When Zr_Hf at the 180° domain wall on (110) in polar orthorhombic HfO$_{2}$ (space group Pca2_1) (with the tetragonal pattern reversed and the polar layers in register, charge 0, defect at (0, 0, 0) of the non-polar parent's cell, one defect per 73 Å² of wall) is calculated with r2SCAN on r2SCAN+rVV10 geometries (remark: not checked against measurements), the binding energy to the wall (positive if they attract) is 0.000 eV and the size of its energy difference between the two domains is 0.002 eV.